Calculated properties

r2SCAN predicts that PtCu3 in P4/nmm has a volume of 12.5 Å³/atom. PBE0 gives BeCuGaSe3 in Cc (+0.5% isotropic strain within the (001) plane) a theoretical smallest direct gap of 2.737 eV. r2SCAN predicts that RuCo2Ni2Si10 in R3m (-2.4% biaxial strain in the (0001) plane) has a volume of 12.7 Å³/atom. MS-B86bl predicts that Sc8AsPS4 in Amm2 (remark: doubtful: it includes the strain energy of another functional's geometry) has a formation energy of -1.49 eV/atom. rev-vdW-DF2 predicts that TeI4 in I4_1/amd (remark: doubtful) has a hole mass (harmonic mean over directions) of 1.644 m_e. HSE06 predicts that D019 Ni3Sn (under 8 GPa) has a density of states within about 0.2 eV of the Fermi level of 0.295 states/eV per atom. QSGW gives tetragonal rutile SnO2 a theoretical band gap of 4.08 eV. As measured, it has a band gap of 3.5 eV (n-type electrode). PET-OMat-S (machine-learned potential) gives Ni8Ga in I4/mmm a volume of 11.0 Å³/atom.